- AlAsO4 (space group Cmcm): LDA electron effective mass 0.39 m_0
- Al3InP2Sb2 (space group P3m1), [1-100] axis strained uniaxially by +0.5%: PET-MAD-S 1.6 (machine-learned potential) (remark: without LO-TO splitting) top zone-centre optical mode 426 1/cm
- BiCs2K2PZn (space group R3m): r²SCAN cell volume per atom 44.1 Å³/atom
- Ba4Cl5Sb (space group Immm): PBEsol θD from the mean sound velocity 176.2 K
- InGa2Al2P5 (indium gallium aluminum phosphide) (space group I-4m2): vdW-DF-C09 electron effective mass 0.28 m_0
- C4HfMo2Si (space group P3m1): PBEsol heat of formation 0.20 eV/atom
- MgScV2N (magnesium scandium vanadium nitride) (space group P4/mmm): HSE06 DOS within ~0.2 eV of EF 0.562 states/eV per atom
- BaGaN (barium gallium nitride) (space group P4/nmm): PBEsol heat of formation -0.53 eV/atom
- Ca2CuAl7 (space group P4mm): r²SCAN phonon-limited basal-plane resistivity at 300 K 9.263 micro-ohm cm, 300 K lattice-scattering resistivity along c 90.41 micro-ohm cm, EPC constant λ 0.245, average distance an electron travels between collisions at 300 K 18.18 nm
- Zr4AgSnC2 (zirconium silver tin carbide) (space group P-6m2): MACE-MPA-0 (machine-learned potential) heat of formation -0.65 eV/atom
- AsFr2P2 (space group Fmmm): MN15-L calculated band gap Eg 0.42 eV
- BiSbSe2Te (space group P21/m): PBEsol+D3(BJ) (remark: doubtful: the gap is so narrow that the bands may be inverted) electron effective mass 0.09 m_0
- Sc6In2O (scandium indium oxide) (space group Fm-3m): WC DOS within ~0.2 eV of EF 1.080 states/eV per atom
- Cu2MnSe2SiTe2 (space group Fmm2): PET-OMat-S+D3(BJ) (machine-learned potential) Hill-averaged shear modulus GH 20.60 GPa, modulus of elasticity (Hill average) 55.66 GPa, Poisson's ratio (Hill) 0.351, longitudinal wave velocity of the polycrystalline aggregate 4.043 km/s, transverse sound velocity vt of the polycrystalline aggregate 1.935 km/s, θD from the mean sound velocity 226.1 K
- CsKPdH2 (space group R3m): PET-OMat-S (machine-learned potential) incompressibility 11 GPa
- intermetallic Ta3RhPt2 (space group P4/mmm): PBEsol incompressibility 268 GPa
- Ag2SnTe3 (silver tin telluride) (space group Cmc2_1): PET-OMat-S (machine-learned potential) (remark: without LO-TO splitting) top zone-centre optical mode 176 1/cm
- AgAlS2Se2Zn2 (space group Fmm2): PET-MAD-S 1.6 (machine-learned potential) Hill-averaged shear modulus GH 23.96 GPa, modulus of elasticity (Hill average) 63.83 GPa, frequency of the highest optical mode at Γ in the computed cell 412.1 1/cm, energy of mixing ΔE_mix (reference states: AgZn2AlSe4 and AgZn2AlS4, both in space group I-42m) 7.955 meV atom⁻¹, Poisson's ratio (Hill) 0.332, longitudinal wave velocity of the polycrystalline aggregate 4.547 km/s
- intermetallic SrYAu2Ga2 (space group P-3m1): PET-OMat-S (machine-learned potential) incompressibility 61 GPa
- B4PAsSb2 (space group Pmm2): B1WC calculated minimum direct band gap 1.091 eV
- Sc6CoNi3Zn2 (space group I4mm), -0.8% biaxial strain in the (001) plane: HSE06 calculated band gap Eg 0.00 eV
- Cu2STe (space group P-4m2): LDA θD from the mean sound velocity 163.4 K
- CsCl-type CoSi (space group Pm-3m), -2.25% isotropic strain within the (001) plane: rSCAN DOS within ~0.2 eV of EF 0.443 states/eV per atom, average band velocity magnitude at EF 3.488 10⁵ m/s, near-EF spin polarization -52.81 %, maximum site-projected spin moment 0.837 Bohr magnetons
- intermetallic IrCuZnGa (space group I-4m2): HSE06 lowest zone-center optical phonon frequency (negative if imaginary) 86.77 1/cm
- CdHgTe2 (space group I-42d): PBEsol (remark: doubtful: two programs disagree under PBEsol) average linear thermal expansion coefficient at 300 K 4.799 ×10⁻⁶ K⁻¹
- CaCd4Se4Te (space group Cm): r²SCAN average bond length from Ca to its 6 closest atoms 2.983 angstrom, average bond length from Cd to its 6 closest atoms 2.902 angstrom
- PbS2 (lead sulfide) (space group I4/mcm): HSE06 calculated band gap Eg 0.56 eV
- CsLiO4Se (space group F-43m): PBEsol (remark: doubtful) direction-averaged hole mass mh (harmonic mean) 2.732 m_0
- Na2SrSnTe4 (sodium strontium tin telluride) (space group I-42m): PBEsol cell volume per atom 31.0 Å³/atom
- Zn2Ge2P3Sb (space group C2), -3.6% uniaxial strain along [010], other dimensions held: LDA calculated minimum direct band gap 0.589 eV
- Pt, +1.5% isotropic strain within the (111) plane: PBEsol intrinsic resistivity at 300 K 8.1 micro-ohm cm; vs experimental value: unstrained Pt (Fm-3m): resistivity = 10.7 μΩ cm (printed as conductivity)
- intermetallic Cu2NiPt (space group P4/mmm): HSE06 (remark: doubtful: the average over energy may be far from the value at the Fermi level itself, and can even change the other way) DOS within ~0.2 eV of EF 0.390 states/eV per atom